{"compound": "WMoN2", "space_group": "P-6m2", "method": "PBE", "volume per atom [Å³/atom]": 10.3}
{"compound": "Li2TaAsO6", "space_group": "No. 146", "system": "at the lattice parameters of Li2TaNbO6", "method": "PBEsol", "electron effective mass m* [m0]": 0.65}
{"compound": "WTaFe2", "space_group": "Fm-3m", "method": "PBEsol", "crystallographic density Dx [g/cm3]": 14.63, "average nearest-neighbour interatomic distance [Å]": 2.599, "length of lattice vector a [Å]": 6.003, "mean bond length between the W site and its 8 nearest neighbours [Å]": 2.599}
{"compound": "Na6LiAuS4", "space_group": "C2/m", "method": "PBEsol", "volume per atom [Å³/atom]": 22.8}
{"compound": "Co5Ni3SiGe3", "space_group": "No. 156", "method": "PBEsol", "E_f [eV/atom]": -0.30}
{"compound": "InGa2Sb3", "space_group": "No. 186", "method": "PBE", "stiffness matrix element C44 [GPa]": 19.60, "Hill-averaged Poisson ratio": 0.263, "Vickers hardness predicted by an empirical model [GPa]": 3.487, "longitudinal sound velocity vl (polycrystalline) [km/s]": 3.671, "polycrystalline shear wave velocity [km/s]": 2.082, "ΘD (elastic) [K]": 216.7}
{"compound": "RbO3Cl", "space_group": "No. 160", "method": "PBE", "remark": "without LO-TO splitting", "ω_max(Γ) [1/cm]": 877}
{"compound": "TiHf2TaO8", "space_group": "P2", "method": "PBEsol", "volume per atom [Å³/atom]": 13.1}
{"compound": "titanium monosilicide", "space_group": "No. 65", "system": "(100)-plane biaxial strain: +2.4%, cell clamped out of plane", "method": "PET-OMAD-S (machine-learned potential)", "remark": "without LO-TO splitting", "ω_max(Γ) [1/cm]": 331}
{"compound": "ordered In0.5Ga1.5O3", "space_group": "No. 8", "method": "MACE-MPA-0+D3(BJ) (machine-learned potential)", "Voigt–Reuss–Hill shear modulus [GPa]": 50.89, "Young's modulus E in the Hill approximation [GPa]": 127.7, "Hill-averaged Poisson ratio": 0.255, "longitudinal sound velocity vl (polycrystalline) [km/s]": 5.132, "polycrystalline shear wave velocity [km/s]": 2.944, "ΘD (elastic) [K]": 426.7}
{"compound": "Li5TaO5", "space_group": "No. 12", "method": "vdW-DF-cx", "remark": "doubtful", "directional harmonic mean hole mass ⟨1/mh*⟩⁻¹ [m0]": 1.886}
{"compound": "V4ZnC3", "space_group": "No. 194", "method": "WC+SOC", "DOS within ~0.4 eV of EF [states/eV per atom]": 0.530}